With PBEsol+D3(BJ), we obtain for hexagonal Ga2AlB3N3As3 in No. 189 (remark: doubtful: the cell and its end members may not have kept one structure) an excess enthalpy over a mechanical mixture of P-6m2 GaBNAs and P-6m2 AlBNAs of -4.864 meV per atom.